Simulation summary

DFT-PBE predicts that a neutral missing Li atom (VLi) in Pd2LiSb [Fm-3m] (supercell size: 32 atoms) has a DOS within ~0.4 eV of EF of 0.453 states/eV per atom. DFT-r2SCAN gives a substitutional As impurity at the Ge site (AsGe) in SnGe [P6_3mc] (1 out of 18) (remark: doubtful) a DOS within ~0.4 eV of EF of 0.126 states/eV per atom. DFT-r2SCAN predicts that a substitutional La impurity at the Ba site (LaBa) in SrBaSi4 [P2/m] (1 out of 4) has a DOS within ~0.4 eV of EF of 0.296 states/eV per atom. rev-vdW-DF2 predicts that a neutral Mo-on-Se antisite (MoSe) (next to 1 Nb and 2 W) in MoW2NbSe8 [Pmm2] (supercell size: 24 atoms) (remark: doubtful: the average over energy may be far from the value at the Fermi level itself, and can even change the other way) has a DOS within ~0.4 eV of EF of 0.179 states/eV per atom. revTPSS predicts that a substitutional In impurity at the Si site (InSi) in nickel disilicide (NiSi2) [Fm-3m] (1 out of 16) has a DOS within ~0.4 eV of EF of 0.277 states/eV per atom. r2SCAN+D3(BJ) predicts that a neutral Cd-on-Au antisite (13-fold site) in Au5Cd8 [I-43m] (26-atom cell) (remark: doubtful) has a DOS within ~0.4 eV of EF of 0.169 states/eV per atom. DFT-PBEsol predicts that Ta2InLiN4 [F222] has a DOS within ~0.4 eV of EF of 0.272 states/eV per atom. DFT-PBE gives a neutral missing Bi atom (VBi) (4-fold site) in Bi2AgIrLu2 [R3m] (supercell size: 24 atoms) a DOS within ~0.4 eV of EF of 0.288 states/eV per atom. DFT-PBEsol predicts that pyrite iridium disulfide has a DOS within ~0.4 eV of EF of 0.668 states/eV per atom. DFT-PBEsol gives RuLaSi [P4/nmm] a DOS within ~0.4 eV of EF of 0.671 states/eV per atom. DFT-PBEsol gives a substitutional Mg impurity at the Ni site (MgNi) in Ni2KSe2 [I4/mmm] (1 out of 10) a DOS within ~0.4 eV of EF of 0.948 states/eV per atom. DFT (LDA) predicts that a substitutional B impurity at the N site (BN) in NbHfCN [R3m] (1 out of 7) has a DOS within ~0.4 eV of EF of 0.299 states/eV per atom. DFT-r2SCAN predicts that Y3LaSe4 [Pm-3m] has a DOS within ~0.4 eV of EF of 0.508 states/eV per atom, a Voigt–Reuss–Hill shear modulus of 32.91 GPa, a VRH Young's modulus of 87.01 GPa, a C11 of 201.1 GPa, a C12 of 21.68 GPa and a C44 of 14.20 GPa. DFT-PBE predicts that In2CuS4 [Fd-3m] (remark: doubtful) has a DOS within ~0.4 eV of EF of 0.533 states/eV per atom. PW91 predicts that Al substituting for Si (site 8 of 8) in Hf3TaTi4Si8 [Pm] (12.5% Al) has a DOS within ~0.4 eV of EF of 0.392 states/eV per atom. DFT-PBEsol gives a substitutional B impurity at the C site (BC) (site 3 of 7) in Nb2Ta3Ti2C7 [R3m] (doped with 4.76% boron) a DOS within ~0.4 eV of EF of 0.305 states/eV per atom.